{"compound": "Li2CuSb", "space_group": "F-43m", "system": "element: Sb", "method": "PBEsol, harmonic", "Sb RMS thermal displacement per Cartesian direction at 298 K from PBEsol [Å]": 0.094}
{"compound": "Ti3B4Sb", "space_group": "P-6m2", "system": "element: Sb", "method": "PBEsol, harmonic", "Sb RMS thermal displacement per Cartesian direction at 298 K from PBEsol [Å]": 0.064}
{"compound": "LiPd2Sb", "space_group": "Fm-3m", "system": "element: Sb", "method": "PBEsol, harmonic", "Sb RMS thermal displacement per Cartesian direction at 298 K from PBEsol [Å]": 0.101}